Simulation summary

formula  space group  case  functional  remark  result
defect complex of an oxygen vacancy and an added fluorine atom near the a-HfO2/a-In2O3 heterointerface  -  1.3 angstroms inside the In2O3 (amorphous) from interface 1  HSE  one site in one model; a nearby site is lower; a lower state of another sort isn't counted; a lower structure may be missing; not checked against measurements  binding energy (positive if bound) relative to interstitial F 5.8 Å into the amorphous In2O3 (Fermi level at the VBM of amorphous In2O3) 1.09 eV; binding energy (positive if bound) relative to interstitial F 5.8 Å into the amorphous In2O3 (Fermi level at mid-gap of amorphous In2O3) 1.09 eV
gaseous SiMe(NCO)  -  name: (isocyanato)(methyl)silicon  binary-encounter-Bethe (BEB) theory on Hartree-Fock orbitals with an ωB97M-V threshold  this method missed its lab check  peak total electron-impact ionization cross section 10.1 Å²
near-interface V_O–H complex for a-Al2O3 on ZnO(11-20)  -  0.5 angstroms inside the Al2O3 (amorphous) from interface 1  r²SCAN  one site in one model; shallow levels aren't counted; the passivant doesn't stay bonded at the defect; its depth differs with its charge  stable charge across the gap of ZnO 3 e
bixbyite In2O3  Ia-3  Au on In's site, on the In site with 6 O neighbours at a mean 2.19 Å, net spin 1 μB at charge +1 and 0 μB at charge 0, in a metastable form at charge +1  HISS  one charge is never the lowest (negative U); the host also self-traps holes; such barriers missed their lab check, and real ones can be far lower  classical capture barrier from the configuration-coordinate curves (hole capture at charge 0) 0.04 eV; Marcus capture barrier (hole capture at charge 0) 0.01 eV
MoSi2(110) surface step SiF3(a) → SiF2(a) + F(a) (tetragonal phase, Mo/Si-terminated)  -  -  RPBE//rev-vdW-DF2  not checked against measurements  reaction energy (each species adsorbed separately) 0.69 eV
cubic rocksalt (B1) ZnS with 33.3% calcium substitution on the cation sublattice  -  σ = 0, single SQS configuration, Zn32Ca16S48  GGA-PBEsol  the same calculation in r2SCAN+rVV10 missed its lab check  energy relative to the wurtzite phase 145.1 meV per formula unit
pristine Ir(111) slab  -  band of the bend of CH bonded to two C and Pt (mixed with the bend of CH bonded to two C and Ir; the 3rd highest in wavenumber of 4 such; 2 modes per cell) at the reacting site after the step Pt(MeCp)Me3 → Pt(MeCp)Me2* + Me*, in-plane cell area of 1.0 nm²  rev-vdW-DF2  not checked against measurements; other bonds also changed, which the equation doesn't show; the product may have lower forms  infrared intensity (per cell, field normal to the surface) 2.2 km/mol
elimination of the cyclopentadienyl ligand from surface-bound Al(N(CH3)2)2(cyclopentadienyl), leaving Al(N(CH3)2)2* and cyclopentadienyl* on the Al-terminated (10-11) face of Ni2Al3  -  -  r2SCAN+rVV10//rev-vdW-DF2  the same calculation in rev-vdW-DF2 missed its lab check; an adsorbate's ring lies on the surface, and has nearly left its metal  activation barrier from the adsorbed reactant 0.48 eV
SiO2 on Si(001) under 1.5% biaxial compression  -  Si atom (bonded to 3 Si at 2.37 Å; 2.2 Å from the defect's centre; 3.3 Å into the Si from the interface) at a Si vacancy (charge -2; 2.1 Å into the Si from the interface) in a stack  PBEsol ΔSCF on HSE06 geometries  atoms' shifts narrowly missed their lab check; one small model of the interface; the frozen core made Si's shifts 12% too large in test molecules  core-level Si 2p binding-energy shift (relative to the mean line inside the Si without the defect) -1.10 eV; initial-state part of the Si 2p shift (relative to the mean line inside the Si without the defect) -1.03 eV; final-state (screening) part of the Si 2p shift (relative to the mean line inside the Si without the defect) -0.07 eV
(001)-oriented polar orthorhombic ZrO2 (space group Pca2_1) between short-circuited titanium-terminated TiN(111) electrodes  -  8 cation planes thick, rock-salt TiN strained to fit the film, abrupt single-domain model, polarization counted from cubic fluorite, with 1/2 O removed for each outermost cation at its top interface, polarized away from the top interface, at the interface that the polarization points toward  r2SCAN+rVV10  not checked against measurements; the film reconstructed here  areal density of contacts from the film's O to the electrode's Ti 22.5 per nm²; shortest length of contacts from the film's O to the electrode's Ti 2.06 Å; mean length of contacts from the film's O to the electrode's Ti 2.16 Å; areal density of contacts from the film's Zr to the electrode's Ti 25.0 per nm²; shortest length of contacts from the film's Zr to the electrode's Ti 2.90 Å; mean length of contacts from the film's Zr to the electrode's Ti 3.32 Å
hexagonal Al3Ir  P6_3/mmc, #194  free-standing (0001) nanofilm (thickness 1.16 nm), 9 atomic layers, Al termination top and bottom, bulk-truncated d_12 = 1.32 Å to the mixed Al/Ir layer, 300 K, I ∥ [11-20]  r²SCAN  not checked against measurements; magnetic here, unlike the bulk, perhaps spuriously  ballistic conductance per width (Fermi level shifted by -0.2 eV) 6.98 G₀/nm; ballistic conductance per width (Fermi level shifted by -0.1 eV) 6.43 G₀/nm; ballistic conductance per width (Fermi level shifted by +0.1 eV) 5.48 G₀/nm; ballistic conductance per width (Fermi level shifted by +0.2 eV) 5.12 G₀/nm
antiferrodistortive SrTiO3  -  Pd substitutional on Ti, charge -1, spin 1/2, about C1 symmetry, nucleus: Ti with 6 O at 1.80 to 2.06 Å, 3.91 Å from the atom with the most spin  PBEsol on HSE06 geometries  hardly checked against measurements for such a metal; some of the distortion may be the host's own  isotropic ⁴⁷Ti hyperfine coupling a -10.2 MHz; axial ⁴⁷Ti hyperfine coupling b (A∥ = a + 2b) -1.94 MHz